Computed values

MgSnSiO5 (Amm2, #38), +2.4% uniaxial strain along [001]; rigid-ion Morse (force field); energy relative to the unstrained structure: 3.139 meV/atom; applied uniaxial stress (σ > 0 for tension): 3.589 GPa
Na2MoO4 (Fd-3m), +0.75% biaxial strain in the (111) plane; PET-MAD-S 1.6 (machine-learned potential); energy relative to the unstrained structure: 0.434 meV/atom; direction-averaged in-plane stress σip (positive for tension): 0.706 GPa
GeSi2 (P-3m1), -2.4% biaxial strain in the (0001) plane; GFN1-xTB (tight binding); energy relative to the unstrained structure: 14.92 meV/atom; direction-averaged in-plane stress σip (positive for tension): -4.534 GPa
Cd4Zn2S3Se3 (P3m1), +4.5% shear strain between [11-20] and [0001]; Stillinger-Weber (force field); energy relative to the unstrained structure: 4.954 meV/atom; shear component of the stress tensor: 1.460 GPa
anatase-type SnO2, +3% uniaxial strain along [001]; LDA; energy relative to the unstrained structure: 4.697 meV/atom; applied uniaxial stress (σ > 0 for tension): 3.915 GPa
MnFe3 (Pmm2), -0.8% biaxial strain in the (010) plane; PET-OMat-S (machine-learned potential); energy relative to the unstrained structure: 2.546 meV/atom; direction-averaged in-plane stress σip (positive for tension): -5.042 GPa
zinc-blende AlAs (F-43m), +1.5% uniaxial strain along [001]; PBE+D3(BJ); energy relative to the unstrained structure: 1.155 meV/atom; applied uniaxial stress (σ > 0 for tension): 1.120 GPa
InGa2AlO6 (R3, #146), +2% uniaxial strain along [0001], other dimensions held; MACE-MPA-0 (machine-learned potential); energy relative to the unstrained structure: 3.632 meV/atom; applied uniaxial stress (σ > 0 for tension): 5.568 GPa
TaWAl10 (P312), +2.4% uniaxial strain along [11-20]; SevenNet-l3i5 (machine-learned potential); energy relative to the unstrained structure: 2.550 meV/atom; applied uniaxial stress (σ > 0 for tension): 2.126 GPa
ordered WS1.5Se0.5 (P3m1, #156), +3% uniaxial strain along [11-20]; LDA; energy relative to the unstrained structure: 10.78 meV/atom; applied uniaxial stress (σ > 0 for tension): 6.269 GPa
GaAlNP (P3m1, #156), -3% uniaxial strain along [11-20], other dimensions held; PBEsol; energy relative to the unstrained structure: 7.633 meV/atom; applied uniaxial stress (σ > 0 for tension): -5.399 GPa
Pb4Ti2Sb2O13 (Imm2, #44), -0.75% biaxial strain in the (100) plane; PET-OMat-S (machine-learned potential); energy relative to the unstrained structure: 1.187 meV/atom; direction-averaged in-plane stress σip (positive for tension): -1.841 GPa
ordered Zr0.25Ti0.75O2 (C222, #21), -3% uniaxial strain along [001]; GFN1-xTB (tight binding); energy relative to the unstrained structure: 4.933 meV/atom; applied uniaxial stress (σ > 0 for tension): -4.809 GPa
SnSeTe, sheet, +2.4% biaxial strain in its plane; LDA (remark: doubtful); energy relative to the unstrained structure: 10.42 meV/atom
NaAlTe2 (I4/mcm), -1.5% biaxial strain in the (001) plane, other dimensions held; PET-OMAD-S (machine-learned potential); energy relative to the unstrained structure: 1.636 meV/atom; direction-averaged in-plane stress σip (positive for tension): -0.642 GPa
ordered In0.625Ga0.375 (Pmmm, #47), +2.25% shear strain between [001] and [010]; PET-MAD-S 1.6 (machine-learned potential); energy relative to the unstrained structure: 0.260 meV/atom; shear component of the stress tensor: 0.133 GPa